Calculated properties

We ran r2SCAN on Gd<sub>2</sub>Te<sub>2</sub>O<sub>7</sub> (Fd-3m) and found that its heat of formation is -2.1 eV/atom.

We ran r2SCAN+rVV10 on BiSb3Te6 (P21/m) and found that its heat of formation is -0.1 eV/atom.

We ran Boltzmann equation in PET-MAD, on a structure that the potential relaxed and DFT didn't on BeZr6I12 (R-3) (temperature: 300) and found that its directionally averaged lattice contribution to the thermal conductivity at 300 K (MLFF + BTE) is 0.73 W/m-K, its lattice thermal conductivity (LTC) along the highest-LTC direction, MLFF-based BTE, 300 K is 0.79 W/m-K, its smallest eigenvalue of κ<sub>lat</sub> (ML potential, phonon BTE, T = 300 K) is 0.63 W/m-K, its ratio of largest to smallest principal lattice thermal conductivity at 300 K from the phonon Boltzmann equation with a machine-learnt potential is 1.25, its Tr(κ<sub>L</sub>)/3 of the isotope-pure crystal at 300 K from the phonon Boltzmann equation with an ML interatomic potential is 0.78 W/m-K and its mean relative phonon linewidth at 300 K (BTE, machine-learning potential) is 1.60 %.

When Th<sub>4</sub>C<sub>3</sub>As (R-3m) (spin-orbit: if heavy) is calculated with the bands' velocities (r2SCAN, with PBEsol's spin-orbit correction), the plasma energy ħω_p calculated with r2SCAN, including any SOC shift is 2.67 eV.

When AlSiCN (R3m) is calculated with r2SCAN, the volume is 10 A^3/atom.

When MgZnGe2As4 (I-4) is calculated with HSE06, the theoretical direct gap E<sub>g</sub>^dir is 1.22 eV.

We ran r2SCAN on Lu<sub>5</sub>Zr<sub>3</sub>Co<sub>16</sub> (P-43m) and found that its volume is 14 A^3/atom.

When InHf<sub>2</sub>O<sub>4</sub>N (Cmcm) (wavelength: 248, thickness: 2000, diameter: 50, bias: 3, gap: HSE06, bands: semilocal) is calculated with AMSET (on r2SCAN's bands), the μ<sub>n</sub> (photodiode) is 104.7 cm² V⁻¹ s⁻¹ and the photodiode hole mobility μ<sub>h</sub> is 16.7 cm² V⁻¹ s⁻¹.